Calculated properties

splitting of surface-bound CH3OH into surface-bound CH3O and H on the rhodium (211) surface already carrying 1.7 cyclopentadienyl ligands per square nanometer, surface cell area 1.78 nm² by rev-vdW-DF2 (remark: not checked against measurements; the search may have missed a lower arrangement of the layer) -> energy change of the surface reaction, each species adsorbed on its own -0.61 eV
decomposition of the PH adsorbate to H and P adatoms on silicon-terminated Mo5Si3(110) by RPBE//rev-vdW-DF2 (remark: not checked against measurements) -> energy change of the surface reaction, each species adsorbed on its own -0.64 eV
surface reaction CH3CH2OH_ads → CH2CH2OH_ads + H_ads on Ru(0001) with 2.9 × 10¹⁴ cm⁻² of preadsorbed PF3, surface cell area 1.02 nm² by r2SCAN+rVV10//rev-vdW-DF2 (remark: not checked against measurements) -> energy change of the surface reaction, each species adsorbed on its own -0.26 eV
the reaction Hf(NH2)(Cp)* → Hf(Cp)* + NH2* on Hf/N-terminated HfN(100) by optB88-vdW//rev-vdW-DF2 (remark: this method puts whole depositions too far uphill) -> energy change of the surface reaction, each species adsorbed on its own 1.18 eV
reaction Al(dmap)Cl* → Al(dmap)* + Cl* on Al/Cu-terminated θ-CuAl2(101), dmap: 1-dimethylamino-2-propoxide by rev-vdW-DF2 (remark: this method puts whole depositions too far uphill) -> energy change of the surface reaction, each species adsorbed on its own 0.23 eV
non-crystalline SiO2 of normal mass density from a bond-switching simulation, reaction Si-O + HBr → Si-Br + H-O of one molecule with one Si-O bond, attack on the Si of an SiO4 unit at one 1.64 Å bond chosen for a low saddle point, leaving O shared by 2 Si with a bridging angle of 113° by PBE0-D3(BJ) on r2SCAN+rVV10 geometries (remark: the same calculation in r2SCAN+rVV10 missed its lab check on reaction energies; the glass is a bond-switching model) -> ΔEr with respect to the isolated gas molecule and the empty glass host (exothermic if < 0) 0.45 eV
the reaction HF* → F* + H* on Si-terminated ZrSi2(021) (axes c < a < b) by optB88-vdW//rev-vdW-DF2 (remark: not checked against measurements) -> energy change of the surface reaction, each species adsorbed on its own -1.63 eV
surface reaction CHC(O)CO_ads → CHCO_ads + CO_ads over Ir(100) by rev-vdW-DF2 (remark: not checked against measurements) -> energy change of the surface reaction, each species adsorbed on its own -1.41 eV
HCHO* → CH2* + O* step on Al-terminated D0₂₃-ZrAl3(110) by rev-vdW-DF2 (remark: not checked against measurements) -> energy change of the surface reaction, each species adsorbed on its own -2.00 eV
amorphous Si28B6P4O75 (BPSG, 3 B : 2 P : 14 Si), reaction Si-O + HBr → Si-Br + H-O of one molecule with one Si-O bond, single site chosen for a low-energy product: bond length 1.6 Å, Si under attack bound to 4 O, departing O bound to 1 B and 1 Si with a bond angle of 140° by PBE0-D3(BJ) on r2SCAN+rVV10 geometries (remark: the same calculation in r2SCAN+rVV10 missed its lab check on reaction energies; the glass is a bond-switching model) -> ΔEr with respect to the isolated gas molecule and the empty glass host (exothermic if < 0) -0.22 eV
*CH3CNHCH2 → *CH3CNHCH + *H on the Co/Si-terminated CoSi2(110) facet by optB88-vdW//rev-vdW-DF2 (remark: not checked against measurements) -> energy change of the surface reaction, each species adsorbed on its own 0.25 eV
bare (111)-oriented Cu2O substrate, etch step SOCl2(g) → Cl (on 1 Cu) + SOCl (on 3 Cu), with the surface's Cu-Cu and Cu-Cu formed, and Cu-Cu, Cu-Cu, Cu-Cu and Cu-Cu parted (SOCl2 breaking its S-Cl bond), 1.24 nm² surface cell by rev-vdW-DF2//r2SCAN+rVV10 (remark: not checked against measurements; the surface is metastable, as it has a lower form) -> E_rxn (product minus isolated reactants) -2.02 eV